crystal & case & method & remark & In 3d chemical shift in binding energy, referenced to the average of all In sites in the defect-free film [eV] \\
\hline
a-In–Ga–Zn–O with cation ratio In:Ga:Zn = 1:3:6 & In atom (with a share of the trapped electrons; neighbours O at 2.07, 2.18, 2.27 and 2.44 Å; nearest metal Ga at 2.59 Å; 2.16 Å from the defect) at an O vacancy holding one H (charge -1; as H on metal; the missing O was bonded to 1 In, 1 Ga and 2 Zn; nearest metals Zn at 1.9 Å, Zn at 2.0 Å, Ga at 2.0 Å, In at 2.2 Å and Zn at 2.8 Å) & HSE06 ΔSCF on r2SCAN geometries & not checked against measurements; a learned potential made the glass; it may ionize in a larger cell; metals trap two of the electrons, and in HSE06 such forms are almost never as stable as charge +1; without the cell's charged background, about 0.2 eV higher per unit of positive charge & -0.75 \\